Calculated properties

When Hf2IrSi2 (C2/m) is calculated with MACE-MPA-0 (machine-learned potential), the bulk modulus B is 171 GPa.

We ran SOGGA on BaKP (F-43m) and found that its bulk modulus B is 27 GPa.

When Ir8Si (I4/mmm) is calculated with PBEsol, the bulk modulus B is 354 GPa.

When CsCl-type PuS is calculated with vdW-DF2, the bulk modulus B is 69 GPa. Experimentally, PuS (Fm-3m) has a bulk modulus of 119 GPa.

We ran MACE-MPA-0 (machine-learned potential) on 9R Li (R-3m) and found that its bulk modulus B is 14 GPa. In experiments on Li (phase not stated), the bulk modulus is 12 GPa (195 K, cubic, from single-crystal elastic constants).

When Co6RhRu3 (P3m1) is calculated with MACE-MPA-0 (machine-learned potential), the bulk modulus B is 226 GPa.

We ran PBEsol+D3(BJ) on LiHg2TlS4 (I-42m) and found that its bulk modulus B is 50 GPa.

We ran MACE-MPA-0 (machine-learned potential) on AlCr2Ti2C3 (P63/mmc) and found that its bulk modulus B is 219 GPa.

When In4CoPd (P4/mmm) is calculated with PBEsol, the bulk modulus B is 96 GPa.

We ran HSE06 on Ti4Ge3O (Cmmm) and found that its bulk modulus B is 126 GPa.

When ordered InAs0.4Sb0.6 (R3m) is calculated with PET-MAD-S 1.6 (machine-learned potential), the bulk modulus B is 48 GPa.

When AlAg7 (Fmmm) is calculated with PBEsol, the bulk modulus B is 120 GPa.

We ran PET-OMAD-S+D3(BJ) (machine-learned potential) on C12H24As2Te2 (P-1) and found that its bulk modulus B is 11 GPa.

When CsSrP (P4/nmm) (on the lattice of CsCaP) is calculated with PBEsol, the bulk modulus B is 31 GPa.

When Pb3S2Br2 (C2/m) is calculated with MACE-MPA-0 (machine-learned potential), the bulk modulus B is 14 GPa.

We ran MACE-MPA-0+D3(BJ) (machine-learned potential) on Sn2As2Se5 (P-3m1) and found that its bulk modulus B is 38 GPa.

When Ga5PtZr3 (P-62m) is calculated with MACE-MPA-0 (machine-learned potential), the bulk modulus B is 124 GPa.

We ran r2SCAN on AlRbAsH (P63mc) (in the unit cell of RbAlPH) and found that its bulk modulus B is 49 GPa.

When Ba2LiAg3Al4 (P-4m2) is calculated with PET-OMat-S (machine-learned potential), the bulk modulus B is 44 GPa.

When AuNiZrSi2 (I-4m2) (in the unit cell of ZrNiCuSi2) is calculated with r2SCAN, the bulk modulus B is 256 GPa.

When Mg5CdS6 (P3m1) is calculated with HSE06, the bulk modulus B is 60 GPa.

When Be2CdMgSe4 (P3m1) is calculated with SevenNet-l3i5+D3(BJ) (machine-learned potential), the bulk modulus B is 58 GPa.

We ran MACE-MPA-0 (machine-learned potential) on PbHg3Te4 (P-43m) and found that its bulk modulus B is 35 GPa.

When LuAsO3 (R3m) is calculated with r2SCAN, the bulk modulus B is 83 GPa.

When Au4Ti (Pnma) is calculated with PET-MAD-S 1.6 (machine-learned potential), the bulk modulus B is 131 GPa.

When CeNF (R-3m) (in the unit cell of ThNF) is calculated with HSE06, the bulk modulus B is 22 GPa.

When CrMn2Fe (Fm-3m) is calculated with MEAM (force field) (remark: doubtful: the cell is unstable against strain in DFT), the bulk modulus B is 157 GPa.

When PbSn3Ru2 (Fmm2) is calculated with PET-OMat-S (machine-learned potential), the bulk modulus B is 108 GPa.

When GaNbTiC (P-6m2) is calculated with HSE06, the bulk modulus B is 178 GPa.

When Al8Ga4PtPdLa2 (I4/mmm) is calculated with r2SCAN, the bulk modulus B is 99 GPa.

We ran r2SCAN on ZnRu2CrN (P4/mmm) and found that its bulk modulus B is 223 GPa.

We ran MACE-MPA-0 (machine-learned potential) on Cu7Cr (Fm-3m) and found that its bulk modulus B is 126 GPa.